{"formula": "ZrN", "sg": "Fm-3m", "case": "Sc on Zr's site at the coherent twin boundary through the cations on (111)", "xc": "PBEsol on r2SCAN geometries", "remark": "not checked against measurements", "segregation energy at the site closest to the fault plane (negative = bound) [eV]": 0.376, "ΔE_seg (most favorable site near the fault, negative = segregation favored) [eV]": -0.036}
{"formula": "substitutional Mg at a top-layer Sc site of the Sc-terminated ScSi(010) surface", "case": "axes c < a < b", "xc": "RPBE on rescaled rev-vdW-DF2 geometries", "remark": "the same calculation in rev-vdW-DF2 missed its lab check on pure metals; reference state: run without spin, though it may be magnetic", "segregation energy ΔE_seg referenced to a like site 4.8 Å beneath the surface (negative values favour this site) [eV]": -0.48}
{"formula": "Ti", "sg": "P63/mmc", "case": "Zr on Ti's site at the top of the slip by 1/3[-12-10] on (10-10)", "xc": "PBEsol on r2SCAN geometries", "remark": "not checked against measurements", "segregation energy at the site closest to the fault plane (negative = bound) [eV]": -0.208}
{"formula": "Pd in place of one Si atom 1.5 Å below the Si-terminated IrSi(011) surface", "case": "axes b < a < c", "xc": "BEEF-vdW on rescaled rev-vdW-DF2 geometries", "remark": "the same calculation in rev-vdW-DF2 missed its lab check on pure metals; a whole plane shifted sideways, so it may depend on the slab's size; reference state: a whole plane shifted sideways, so it may depend on the slab's size", "segregation energy ΔE_seg referenced to a like site 4.5 Å beneath the surface (negative values favour this site) [eV]": -0.46}
{"formula": "substitutional In at a top-layer Al site of the Al-terminated NiAl(100) surface", "xc": "r2SCAN+rVV10 on rescaled rev-vdW-DF2 geometries", "remark": "the same calculation in rev-vdW-DF2 missed its lab check on pure metals; run without spin, though it may be magnetic", "segregation energy ΔE_seg referenced to a like site 5.7 Å beneath the surface (negative values favour this site) [eV]": -1.53}
{"formula": "cubic Pt", "sg": "Fm-3m", "case": "Ta_Pt at the unstable stacking fault along the 1/6[11-2] slip path on (111)", "xc": "DFT (r2SCAN)", "remark": "not checked against measurements", "segregation energy at the site closest to the fault plane (negative = bound) [eV]": -0.049, "ΔE_seg (most favorable site near the fault, negative = segregation favored) [eV]": -0.085, "change in fault energy per 1% of sites, estimated for a dilute random solid solution [mJ/m²]": -7.2}
{"formula": "GaP", "sg": "F-43m", "case": "interstitial Li at the coherent twin boundary on (111), a rotation twin, charge +1", "xc": "r2SCAN (VASP)", "remark": "not checked against measurements; a relaxation didn't converge; uncertain by about 0.005 eV from the potential step across the fault", "minimum segregation energy over sites in the planar fault, for the side of the polar fault on which the defect has the lower energy, negative if bound to the fault [eV]": -0.012}
{"formula": "Si/Ti-terminated Ti₅Si₃(0001) with one Si atom 2.6 Å below the surface replaced by Ru", "xc": "rev-vdW-DF2", "remark": "this method missed its lab check on pure metals; run without spin, though it may be magnetic; reference state: run without spin, though it may be magnetic", "segregation energy ΔE_seg referenced to a like site 5.1 Å beneath the surface (negative values favour this site) [eV]": -0.36}
{"formula": "single Zr_N substitution in the top atomic plane of the N-terminated (10-11) surface of ε-TaN", "case": "Zr relaxes off the site", "xc": "RPBE on rescaled rev-vdW-DF2 geometries", "remark": "the same calculation in rev-vdW-DF2 missed its lab check on pure metals; reference state: metastable, as a structure with a displaced host atom lies over 1 eV lower", "segregation energy ΔE_seg referenced to a like site 4.8 Å beneath the surface (negative values favour this site) [eV]": -7.69}
{"formula": "hexagonal CdSe", "sg": "P6₃mc", "case": "F substituting for Se at the I2 intrinsic stacking fault on (0001), charge +1", "xc": "DFT (r2SCAN)", "remark": "not checked against measurements", "dopant segregation energy at the site closest to the fault plane, taken from the side of the polar fault with the lower dopant energy, negative values meaning segregation is favored [eV]": 0.048, "dopant segregation energy at the most favorable site near the fault, taken from the side of the polar fault with the lower dopant energy, negative values meaning segregation is favored [eV]": -0.001}
{"formula": "Co/Si-terminated CoSi(100) with one Co atom 0.1 Å below the surface replaced by H", "case": "H sits at the side of the vacancy, whose formation is included", "xc": "r2SCAN+rVV10 on rescaled rev-vdW-DF2 geometries", "remark": "the same calculation in rev-vdW-DF2 missed its lab check on pure metals; the slab may have a lower magnetic state", "segregation energy ΔE_seg referenced to a like site 4.3 Å beneath the surface (negative values favour this site) [eV]": -1.47}
{"formula": "hexagonal SiC", "sg": "P6₃mc", "case": "interstitial lithium at a (0001) single Shockley-type stacking fault, (3,1) in Zhdanov notation,, 4H polytype, Zhdanov numbers counted towards the Si face, charge +1", "xc": "PBEsol on r2SCAN geometries", "remark": "not checked against measurements", "E_seg to the most favorable site near the polar fault's center, referenced to the side where the guest is lower in energy (negative = binding) [eV]": 0.009}
{"formula": "cubic RuAl", "sg": "Pm-3m", "case": "substitutional Si on the Al sublattice at an anti-phase boundary on (112), with a shift of 1/2[11-1], after sliding sideways from the ideal structure", "xc": "RPBE on r2SCAN geometries", "remark": "not checked against measurements", "segregation energy at the site closest to the fault plane (negative = bound) [eV]": 0.151, "segregation energy on the site near the fault that is lowest in r2SCAN but not in this method, negative if bound [eV]": 0.183}
{"formula": "hexagonal Re", "sg": "P6₃/mmc", "case": "Mn substituting for Re at the I2 intrinsic stacking fault on (0001)", "xc": "RPBE on r2SCAN geometries", "remark": "not checked against measurements; this method finds another magnetic state", "segregation energy at the site closest to the fault plane (negative = bound) [eV]": -0.109}
{"formula": "cubic AlN", "sg": "F-43m", "case": "Sn_Al at the ISF on the (111) plane, charge +1", "xc": "r2SCAN (VASP)", "remark": "not checked against measurements; uncertain by about 0.02 eV from the potential step across the fault", "dopant segregation energy at the site closest to the fault plane, taken from the side of the polar fault with the lower dopant energy, negative values meaning segregation is favored [eV]": 0.377, "dopant segregation energy at the most favorable site near the fault, taken from the side of the polar fault with the lower dopant energy, negative values meaning segregation is favored [eV]": 0.120}